First-principles data

Q: What does r²SCAN+U give for Ba$_2$CrFeO$_5$ in P4/nmm, tetragonal (remark: the magnetic order is undecided)?
A: The max. atomic moment is 3.74 μ_B, the magnetisation μ$_{0M}$ is 0.18 T, the Fermi-level spin polarization magnitude is 100 % and the ferromagnetic stabilization energy relative to the lowest competing magnetic order is -81 meV per magnetic atom.

Task: estimate the r2SCAN result for MnMoTi$_2$ in Fm$\bar{3}$m, cubic.
Answer: max. atomic moment 3.36 μ_B, magnetisation μ$_{0M}$ 0.00 T, Fermi-level spin polarization magnitude 0.00 % and ferromagnetic stabilization energy relative to the lowest competing magnetic order -106 meV per magnetic atom

Q: What does r2SCAN give for Fe$_5$Mn in F$\bar{4}$3m, cubic?
A: The max. atomic moment is 3.60 μ_B, the magnetisation μ$_{0M}$ is 2.44 T, the Fermi-level spin polarization magnitude is 57 % and the ferromagnetic stabilization energy relative to the lowest competing magnetic order is 32 meV per magnetic atom.

Task: estimate the r2SCAN result for Cr$_3$CuS$_5$ in Pna2$_1$, orthorhombic (remark: the magnetic order is undecided).
Answer: max. atomic moment 2.78 μ_B, magnetisation μ$_{0M}$ 0.46 T and ferromagnetic stabilization energy relative to the lowest competing magnetic order -15 meV per magnetic atom

Task: estimate the r2SCAN result for Al$_2$Mn in I4$_1$/amd, tetragonal.
Answer: max. atomic moment 3.01 μ_B, magnetisation μ$_{0M}$ 0.78 T, Fermi-level spin polarization magnitude 26 % and ferromagnetic stabilization energy relative to the lowest competing magnetic order 8 meV per magnetic atom

Q: What does r2SCAN give for Cl$_8$Gd$_3$K$_2$Y in P$\bar{1}$, triclinic?
A: The max. atomic moment is 7.19 μ_B, the magnetisation μ$_{0M}$ is 0.00 T and the ferromagnetic stabilization energy relative to the lowest competing magnetic order is -43 meV per magnetic atom.

Q: What does r2SCAN give for KNiO$_2$ in C2/m, monoclinic (remark: the magnetic order is undecided)?
A: The max. atomic moment is 0.68 μ_B, the magnetisation μ$_{0M}$ is 0.00 T and the ferromagnetic stabilization energy relative to the lowest competing magnetic order is -0.4 meV per magnetic atom.

Task: estimate the r2SCAN result for Ti15MnC15H in R-3m, #166.
Answer: max. atomic moment 2.53 μ_B, magnetisation μ$_{0M}$ 0.10 T, Fermi-level spin polarization magnitude 5 % and ferromagnetic stabilization energy relative to the lowest competing magnetic order 17 meV per magnetic atom

Q: What does r2SCAN give for FNb in P1, triclinic?
A: The max. atomic moment is 0.07 μ_B, the magnetisation μ$_{0M}$ is 0.01 T, the Fermi-level spin polarization magnitude is 19 % and the ferromagnetic stabilization energy relative to the lowest competing magnetic order is 10 meV per magnetic atom.

Q: What does r2SCAN give for BiCa$_2$N$_3$Sr in Imm2, orthorhombic?
A: The max. atomic moment is 0.27 μ_B, the magnetisation μ$_{0M}$ is 0.00 T, the Fermi-level spin polarization magnitude is 0.00 % and the ferromagnetic stabilization energy relative to the lowest competing magnetic order is -44 meV per magnetic atom.

Task: estimate the PBEsol result for VPd5 in Cmmm (remark: the magnetic order is undecided).
Answer: max. atomic moment 0.56 μ_B, magnetisation μ$_{0M}$ 0.08 T, Fermi-level spin polarization magnitude 32 % and ferromagnetic stabilization energy relative to the lowest competing magnetic order 1 meV per magnetic atom

Task: estimate the r2SCAN result for Te$_4$Ti$_2$Zn in Fd$\bar{3}$m, cubic.
Answer: max. atomic moment 0.94 μ_B, magnetisation μ$_{0M}$ 0.12 T, Fermi-level spin polarization magnitude 98 % and ferromagnetic stabilization energy relative to the lowest competing magnetic order 9 meV per magnetic atom